Calculated properties

Within MACE-MPA-0+D3(BJ) (machine-learned potential), monobromosilane (SiH3Br) in #36 (4 GPa) (remark: without LO-TO splitting) is found to have an ω_max(Γ) of 2219 1/cm.
Within optPBE-vdW, HfCa2S4 in #139 (remark: without LO-TO splitting) is found to have an ω_max(Γ) of 396 1/cm.
Cd3Zn3S2Te4 in P3m1 was studied in Stillinger-Weber (force field) (remark: without LO-TO splitting), where its ω_max(Γ) equals 390 1/cm.
In3NaP2Te2 in #115 (using the NaIn3P2Se2 cell parameters) was studied in DFT (r2SCAN) (remark: without LO-TO splitting), where its ω_max(Γ) equals 342 1/cm.
InPO4 in Cmmm (+5.4% shear strain between [010] and [100]) was studied in SevenNet-l3i5 (machine-learned potential) (remark: without LO-TO splitting), where its ω_max(Γ) equals 794 1/cm.
Al2In2AsSb3 in #160 was studied in DFT (PBEsol) (remark: without LO-TO splitting), where its ω_max(Γ) equals 340 1/cm.
Within DFT (r2SCAN), Ni2PdRu in #123 (remark: doubtful: a missing or small moment may come from starting with too little spin, or none; without LO-TO splitting) is found to have an ω_max(Γ) of 249 1/cm.
Within HSE12, Ni2PbO4 in Fd-3m (remark: without LO-TO splitting) is found to have an ω_max(Γ) of 669 1/cm.
Within DFT (r2SCAN), AlNb5 in #65 (remark: without LO-TO splitting) is found to have an ω_max(Γ) of 317 1/cm.
Ag2Cu3Zn in P4/mmm was studied in optB88-vdW (remark: without LO-TO splitting), where its ω_max(Γ) equals 190 1/cm.
In2AgZn in Pm was studied in DFT (PBEsol) (remark: without LO-TO splitting), where its ω_max(Γ) equals 173 1/cm.
Within DFT (r2SCAN), GaBP2 in P3m1 (remark: without LO-TO splitting) is found to have an ω_max(Γ) of 741 1/cm.
ThOsH6 in R-3m was studied in DFT (r2SCAN) (remark: without LO-TO splitting), where its ω_max(Γ) equals 2121 1/cm.
Ga4HgP4Te in #160 (using the HgGa4P4Se cell parameters) was studied in PET-MAD-S 1.6 (machine-learned potential) (remark: without LO-TO splitting), where its ω_max(Γ) equals 395 1/cm.
Within r²SCAN+D3(BJ), tetragonal CHN (4.5 GPa) (remark: without LO-TO splitting) is found to have an ω_max(Γ) of 3170 1/cm.
Within DFT (PBEsol), TaPt2 in Immm (at 12 GPa) (remark: without LO-TO splitting) is found to have an ω_max(Γ) of 187 1/cm.